First-principles data

Compound; System; measured; Functional; Calculated E_g^dir [eV]
GaAs (gallium monoarsenide); -3% biaxial (001) strain at constant perpendicular cell length; unstrained GaAs (zincblende, F-43m): band gap 1.4 eV; PBE; 0.526